Simulation summary

(011)-oriented Cs6NaPb5Br18 surface (P-1, triclinic) by r2SCAN+rVV10 => surface energy 0.2 J/m²
ZrSn(BO3)2 (R-3, rhombohedral) by r2SCAN+rVV10 => bulk modulus 118 GPa
AgNiO2 (P21/m, monoclinic) by DFT (r2SCAN) => magnetic moment 0.0 μB per atom
Mg2NiRhAs2 (P-4m2, tetragonal) by DFT (r2SCAN) => magnetic moment 0.0 μB per atom
(20-21)-oriented BiSe2 surface (P-3m1, trigonal) by r2SCAN+rVV10 => surface energy 0.2 J/m²
ScZrPd2 (Fm-3m, cubic) by DFT (r2SCAN) => volume 18 Å³ per atom
Li2SrBr4 (Cmc21, orthorhombic) by DFT (r2SCAN) => density 3.88 g/cm³, energy above competing phases 19 meV/atom, cohesive energy 3.48 eV/atom
TlGaO2 (I-42d, tetragonal) by r2SCAN+rVV10 => density 8.09 g/cm³, energy above competing phases 29 meV/atom, cohesive energy 4.35 eV/atom
MgTc2O8 (P-3m1, trigonal) by DFT (r2SCAN) => shear modulus 14 GPa, Young's modulus 35 GPa
Na6O2IBr (Fm-3m, cubic) by r2SCAN+rVV10 => magnetic moment 0.0 μB per atom
Ca3Co2PdN2 (P-4m2, tetragonal) by DFT (r2SCAN) => formation energy -0.7 eV per atom
Ag2Nb3O7F3 (P21, monoclinic) by DFT (r2SCAN) => volume 13 Å³ per atom
HfZr2Ag2N2 (R-3m, rhombohedral) by DFT (r2SCAN) => formation energy -1.1 eV per atom
Mg3Co2Mn2O8 (C2/m) by r2SCAN+U => formation energy -2.2 eV per atom
Na3AsTe3 (P213, cubic) by r2SCAN+rVV10 => formation energy -0.7 eV per atom
CsBaNb22Bi4 (P4mm, tetragonal) by r2SCAN+rVV10 => formation energy -0.1 eV per atom